compound  space group  system  method  remark  principal ²⁷Al hyperfine value (smallest in size) [MHz]  principal ²⁷Al hyperfine value (middle in size) [MHz]  principal ²⁷Al hyperfine value (largest in size) [MHz]
α-Al2O3  R-3c  C on O's site next to a vacancy of O, charge +1, spin 1/2, about C1 symmetry, nucleus: Al with 4 O at 1.77 to 2.03 Å and 1 C at 1.87 Å, 1.87 Å from the atom with the most spin  HSE  the isotropic part lacks core polarization  -25.1  -33.1  -34.3
AlN  -  carbon atom occupying a nitrogen lattice site, charge +1, spin 1, about C1 symmetry, nucleus: Al with 3 N at 1.84 to 1.87 Å and 1 C at 2.06 Å, 2.06 Å from the atom with the most spin  HSE  the isotropic part lacks core polarization  7.08  -14.6  -15.0